1. amorphous ternary oxide containing gallium and zinc in a mole ratio of 1 to 5, Zn atom (bonded to 4 O; 3.43 Å from the defect) at an O vacancy (charge 0; the missing O was bonded to 1 Ga and 3 Zn; nearest metals Zn at 1.4 Å, Zn at 1.8 Å, Zn at 1.9 Å, Ga at 3.0 Å and Zn at 3.4 Å): HSE06 on r²SCAN geometries (remark: such values missed their lab check; a learned potential made the glass; includes a lasting rearrangement of the glass) C_Q(⁶⁷Zn) 20.0 MHz
2. amorphous In-Ga-Zn oxide (In:Ga:Zn = 1:1:2), Zn atom (with a share of the trapped electrons; neighbours O at 1.96, 2.03 and 2.06 Å; nearest metal Zn at 2.50 Å; 1.63 Å from the defect) at an O vacancy (charge 0; the missing O was bonded to 1 In and 2 Zn; nearest metals Zn at 1.6 Å, Zn at 1.6 Å, In at 2.1 Å, Zn at 2.8 Å and In at 3.0 Å): DFT-r2SCAN (remark: such values missed their lab check; a learned potential made the glass) C_Q(⁶⁷Zn) 18.0 MHz, asymmetry parameter of the nuclear quadrupole interaction 0.49
3. amorphous ternary oxide containing indium and zinc in a mole ratio of 1 to 2, Zn atom (bonded to 5 O; 3.79 Å from the defect) at an O vacancy (charge +2; the missing O was bonded to 2 In and 2 Zn; nearest metals Zn at 2.1 Å, Zn at 2.3 Å, In at 2.4 Å, In at 2.4 Å and Zn at 2.8 Å): HSE06 on r²SCAN geometries (remark: such values missed their lab check; a learned potential made the glass; includes a lasting rearrangement of the glass) C_Q(⁶⁷Zn) 18.0 MHz
4. amorphous indium gallium zinc oxide with an atomic ratio of In:Ga:Zn = 1:3:6, Zn atom (with a share of the trapped electrons; neighbours O at 1.97, 2.09 and 2.21 Å; nearest metal Ga at 2.55 Å; 1.3 Å from the defect) at an O vacancy with one H 2.5 Å away (charge -1; as H on metal; the missing O was bonded to 1 Ga and 2 Zn; the metals nearest to the vacant site are Zn at 1.3 Å, Ga at 1.7 Å, Ga at 2.8 Å, Zn at 2.9 Å and Zn at 3.4 Å): HSE06 on r²SCAN geometries (remark: such values missed their lab check; a learned potential made the glass; metals trap two of the electrons, and in HSE06 such forms are almost never as stable as charge +1) C_Q(⁶⁷Zn) -24.4 MHz, asymmetry parameter of the nuclear quadrupole interaction 0.51
5. amorphous ternary oxide containing gallium and zinc in a mole ratio of 1 to 1, Zn atom (neighbours O at 1.92, 2.11 and 2.14 Å; H at 1.57 Å; nearest metal Ga at 2.85 Å; 1.57 Å from the defect) at an O vacancy holding one H (charge -1; as H on metal; the missing O was bonded to 1 Ga and 2 Zn; nearest metals Zn at 1.5 Å, Zn at 2.1 Å, Ga at 2.7 Å, Ga at 2.9 Å and Ga at 3.4 Å): HSE06 on r²SCAN geometries (remark: such values missed their lab check; a learned potential made the glass; metals trap two of the electrons) C_Q(⁶⁷Zn) -33.2 MHz, asymmetry parameter of the nuclear quadrupole interaction 0.63
6. amorphous In-Zn oxide (In:Zn = 1:1), Zn atom (bonded to 3 O; to 4 O without the defect; 2.53 Å from the defect) at interstitial H (charge -1; as a hydroxyl; nearest metals Zn at 2.5 Å, In at 2.6 Å, In at 2.8 Å, Zn at 2.8 Å and In at 3.5 Å): HSE06 on r²SCAN geometries (remark: such values missed their lab check; a learned potential made the glass; it may ionize in a larger cell; metals trap two of the electrons, and in HSE06 such forms are almost never as stable as charge +1; includes a lasting rearrangement of the glass) C_Q(⁶⁷Zn) 49.3 MHz
7. amorphous ternary oxide containing indium and zinc in a mole ratio of 1 to 3, Zn atom (neighbours O at 1.85, 1.90 and 1.94 Å; nearest metal Zn at 2.73 Å; 2.59 Å from the defect) at an O vacancy (charge +2; the missing O was bonded to 1 In and 3 Zn; nearest metals Zn at 2.3 Å, In at 2.3 Å, Zn at 2.6 Å, Zn at 2.7 Å and Zn at 2.7 Å): DFT-r2SCAN (remark: such values missed their lab check; a learned potential made the glass) C_Q(⁶⁷Zn) 51.0 MHz, asymmetry parameter of the nuclear quadrupole interaction 0.51
8. amorphous indium gallium zinc oxide with an atomic ratio of In:Ga:Zn = 3:1:1, Zn atom (bonded to 4 O; to 3 O without the defect; 3.83 Å from the defect) at an O vacancy (charge +2; the missing O was bonded to 2 In and 2 Zn; nearest metals Zn at 2.1 Å, In at 2.2 Å, In at 2.4 Å, Zn at 3.1 Å and In at 3.8 Å): LAK on r²SCAN geometries (remark: such values missed their lab check; a learned potential made the glass) C_Q(⁶⁷Zn) 35.5 MHz
9. amorphous ternary oxide containing indium and zinc in a mole ratio of 1 to 5, Zn atom (bonded to 4 O; 2.87 Å from the defect) at interstitial H (charge -1; as H on metal; nearest metals Zn at 1.6 Å, Zn at 1.6 Å, Zn at 2.6 Å, Zn at 2.7 Å and Zn at 2.9 Å): HSE06 on r²SCAN geometries (remark: such values missed their lab check; a learned potential made the glass; the structure isn't a minimum in HSE06; usually not the lowest form at this charge; includes a lasting rearrangement of the glass) C_Q(⁶⁷Zn) 11.9 MHz
10. amorphous Ga-Zn oxide (Ga:Zn = 1:2), Zn atom (bonded to 4 O; 2.59 Å from the defect) at interstitial H (charge -1; as a hydroxyl; nearest metals Ga at 2.5 Å, Zn at 2.6 Å, Ga at 2.7 Å, Zn at 2.7 Å and Zn at 2.7 Å): HSE06 on r²SCAN geometries (remark: such values missed their lab check; a learned potential made the glass; metals trap two of the electrons, and in HSE06 such forms are almost never as stable as charge +1) C_Q(⁶⁷Zn) -18.4 MHz
11. amorphous ternary oxide containing indium and zinc in a mole ratio of 2 to 1, Zn atom (bonded to 4 O; 3.65 Å from the defect) at an O vacancy (charge 0; the missing O was bonded to 3 In; nearest metals In at 1.3 Å, In at 1.7 Å, In at 3.4 Å, Zn at 3.5 Å and In at 3.5 Å): DFT-r2SCAN (remark: such values missed their lab check; a learned potential made the glass; the structure isn't a minimum in HSE06; it may ionize in a larger cell; includes a lasting rearrangement of the glass) C_Q(⁶⁷Zn) 7.3 MHz, asymmetry parameter of the nuclear quadrupole interaction 0.70
12. amorphous In-Ga-Zn oxide (In:Ga:Zn = 2:1:3), Zn atom (bonded to 4 O; 3.77 Å from the defect) at interstitial H (charge -1; as H on metal; nearest metals Zn at 1.7 Å, Zn at 1.8 Å, Zn at 1.9 Å, Ga at 3.5 Å and In at 3.5 Å): HSE06 on r²SCAN geometries (remark: such values missed their lab check; a learned potential made the glass; usually not the lowest form at this charge; includes a lasting rearrangement of the glass) C_Q(⁶⁷Zn) -27.3 MHz
13. amorphous indium gallium zinc oxide with an atomic ratio of In:Ga:Zn = 1:3:2, Zn atom (bonded to 4 O; to 5 O without the defect; 2.27 Å from the defect) at an O vacancy (charge 0; the missing O was bonded to 2 Ga and 2 Zn; nearest metals Zn at 1.5 Å, Ga at 1.5 Å, Zn at 2.3 Å, Ga at 2.3 Å and Ga at 3.5 Å): DFT-r2SCAN (remark: such values missed their lab check; a learned potential made the glass; the sign means little, as η is near 1) C_Q(⁶⁷Zn) -16.8 MHz, asymmetry parameter of the nuclear quadrupole interaction 0.95